First-principles data

Compound; System; Method; DOS near E_F (about ±0.2 eV) [states/eV per atom]
bct In (001); t_film = 18.0 Å; DFT (PBEsol); 0.491